Computed values

We ran r²SCAN on an ordered alloy with Al on 1 of 8 In sites in InP [F-43m] (neutral In7AlP8 cell of symmetry F-43m, in tension along [111], other stresses relaxed) and found that its true tensile stress at 15% strain is 12.9 GPa, its true tensile stress at 16.3% strain is 13.0 GPa, its true tensile stress at 17.5% strain is 13.0 GPa, its true tensile stress at 18.8% strain is 12.5 GPa and its true tensile stress at 20% strain is 11.9 GPa.

We ran HSE06-D3//r²SCAN+rVV10 on pyridine adsorbed on α-cristobalite SiO2(101) with 4.9 Si-H per nm² (intact molecule, surface coverage 0.61 nm^-2) (remark: not checked against measurements) and found that its ΔE_ads (negative means binding) is -0.41 eV.

When an O atom (bonded to 4 Zn; 2.94 Å from the defect) at an O vacancy holding one H (charge +1; as H on metal; the missing O was bonded to 4 Zn; nearest metals Zn at 1.9 Å, Zn at 2.0 Å, Zn at 2.2 Å, Zn at 2.3 Å and Zn at 2.7 Å) in a-InZnO (In:Zn = 1:5) is calculated with HSE06 on r²SCAN geometries (remark: such values missed their lab check; a learned potential made the glass), the ¹⁷O QCC (C_Q) is 2.76 MHz.

We ran B3LYP-D4/C-PCM on the aqueous cleavage of the Si-Si bond of SiH(NH2)2-SiH3 (a cluster model of silicon-rich nitride) by HF (3 further explicit waters, etchant at 1 mol/L, associative path) (remark: this method missed its lab check; probably overstates the barrier, as another protonated group would leave first) and found that its free energy difference at 25 °C between the two points that fix the ωB97M-V barrier (upper minus lower) is 58.7 kJ/mol.

We ran HSE06 on r²SCAN geometries on an O atom (bonded to 1 In and 2 Zn at 1.91 to 2.09 Å) in amorphous In-Zn oxide (In:Zn = 1:3) (defect-free, quenched sample 6) (remark: such values missed their lab check; a learned potential made the glass) and found that its ¹⁷O QCC (C_Q) is 5.38 MHz.

We ran DD-PBE0 on HSE06 geometries on Ti on Hf's site next to Y on Zr's site in HfZrO4 [Pc] (polar orthorhombic phase, Hf and Zr in alternate (001) planes, charge 0, spin 1/2, about C1 symmetry, nucleus: Hf with 7 O at 2.09 to 2.25 Å, 2.11 Å from the atom with the most spin) (remark: hardly checked against measurements for such a metal; a lower, rearranged state exists; the isotropic part lacks core polarization) and found that its isotropic component of the ¹⁷⁷Hf hyperfine tensor is -13.6 MHz and its ¹⁷⁷Hf anisotropic hyperfine parameter b (A∥ = a + 2b) is -0.36 MHz.

When a C atom (in CH3; bonded to 3 H, and to Pt of the surface; one of 2 alike) of reacted GaMe3 (split into CH3Ga (on Pt) and 2 × CH3 (on Pt)) on bare Pt(111) slab (at a coverage of 0.94/nm²) is calculated with PBEsol ΔSCF on r²SCAN+rVV10 geometries (remark: not checked against measurements; other products may be lower), the work-function-corrected C 1s BE shift (adsorbate-free surface Φ added) relative to C coordinated to 3 H and one Ga in trimethylgallium (TMG) vapor is -0.81 eV.

We ran GGA-PBEsol on the solute Mn on the (0001) surface of Ru [P63/mmc] (unreconstructed, with the A step (close-packed, with a square microfacet), on the vicinal (01-19) surface with terraces 10.5 Å wide on average, between A and B steps in turn, one Mn per 8.1 Å of step, with Mn as an adatom on the terrace, in an fcc hollow) and found that its local magnetic moment on Mn is 3.9 μ_B.

When Ti on Hf's site next to Zr on Hf's site in HfO2 [Pca21] (charge -1, spin 1/2, about C1 symmetry, nucleus: Zr with 7 O at 2.04 to 2.30 Å, part of the defect, 3.73 Å from the atom with the most spin) is calculated with HSE (remark: hardly checked against measurements for such a metal; the isotropic part is numerically unsure by about 3 MHz; the electron may be partly the host's own; the isotropic part lacks core polarization), the isotropic hyperfine parameter a for zirconium-91 is 1.31 MHz.

We ran rev-vdW-DF2//r²SCAN+rVV10 on the reaction AsH3(g) + CH3* → AsH2* + CH4(g) (exchange with a surface group; the molecule's H atom bonds to the surface group's C atom, and the rest of the molecule stays on the surface) at a surface In atom on otherwise unpassivated InSb(110) surface (H bonded to a neighbouring Sb, A = 1.80 nm² per cell) (remark: not checked against measurements) and found that its activation barrier from the adsorbed state is 0.95 eV, its energy of the transition state above the separated reactants is 0.50 eV and its ΔE‡_rev (adsorbed products) is 1.61 eV.

When an H atom (neighbours Ga at 1.64 Å (which has 3 O), Zn at 1.73 Å (3 O); nearest O at 2.53 and 2.78 Å) at an O vacancy holding two H (charge +2; as one H on metal and a hydroxyl; the missing O was bonded to 1 Ga and 3 Zn; nearest metals Ga at 1.7 Å, Zn at 2.1 Å, Zn at 2.1 Å, Zn at 2.3 Å and Zn at 3.4 Å) in a-GaZnO (Ga:Zn = 1:5) is calculated with r²SCAN (remark: such values missed their lab check, which had only other elements; a learned potential made the glass), the ²H QCC (C_Q) is 0.065 MHz and the quadrupolar asymmetry is 0.47.

We ran HSE06 ΔSCF on r²SCAN geometries on an O atom (neighbours In at 1.99 Å (which has 4 O), In at 2.15 Å (5 O), In at 2.21 Å (5 O); 1.94 Å from the defect) at an O vacancy (charge +2; the missing O was bonded to 3 In; nearest metals In at 1.9 Å, In at 2.0 Å, In at 2.2 Å, In at 3.7 Å and In at 3.9 Å) in a-InZnO (In:Zn = 5:1) (remark: not checked against measurements; a learned potential made the glass; without the cell's charged background, about 0.2 eV higher per unit of positive charge) and found that its O 1s XPS binding energy shift vs. the mean over O atoms in the defect-free film is 0.38 eV.